DFT results

## SiO2 on fully strained Si0.75Ge0.25(001) (a_∥ = a_Si), Si dangling bond (backed by two Si and one Ge, a centre of the Pb family) near the interface, 0.9 Å into the Si0.75Ge0.25 from interface 1, total charge 0, reaction: Si• + HF → Si-F + H
r2SCAN + harmonic transition-state theory results
remark: one path at one site in one model; the released atom ends up bonded, not free; only H's modes are counted, with one too many at the saddle; no tunnelling; not checked against measurements
forward-rate isotope ratio, H over D, at T = 125 °C: 3.8
forward-rate isotope ratio, H over D, at T = 400 °C: 2.0

## regular network O atom close to the interface of amorphous Al2O3 on amorphous InGa3Zn2O8, 5.2 Å into the amorphous Al2O3 from interface 1, total charge +1, reaction: O-H → H on another O, sought towards the channel's middle
r2SCAN + harmonic transition-state theory results
remark: one path at one site in one model; the reactants have a lower arrangement; only H's modes are counted; no tunnelling; not checked against measurements
forward-rate isotope ratio, H over D, at T = 125 °C: 3.5
forward-rate isotope ratio, H over D, at T = 400 °C: 2.3

## missing O atom near the interface of amorphous HfO2 with amorphous In3GaZn2O8, 2.8 Å into the amorphous In3GaZn2O8 from interface 2, total charge 0, reaction: the O vacancy + H2 → 2 H on its cations
r2SCAN + harmonic transition-state theory results
remark: one path at one site in one model; only H's modes are counted; no tunnelling; not checked against measurements
forward-rate isotope ratio, H over D, at T = 125 °C: 4.2
forward-rate isotope ratio, H over D, at T = 400 °C: 2.7
k_H/k_D for the reverse reaction at 125 °C: 1.8
k_H/k_D for the reverse reaction at 400 °C: 1.6

## an O vacancy near the interface of amorphous Al2O3 on amorphous InGaZnO4, 1.6 Å into the amorphous InGaZnO4 from interface 2, total charge +2, reaction: H in the O vacancy + H on a nearby anion → the vacancy + H2
r2SCAN + harmonic transition-state theory results
remark: one path at one site in one model; an end point may not be fully relaxed; the reactants have a lower arrangement; only H's modes are counted, with one too many at the saddle; no tunnelling; not checked against measurements
forward-rate isotope ratio, H over D, at T = 125 °C: 2.4
forward-rate isotope ratio, H over D, at T = 400 °C: 1.6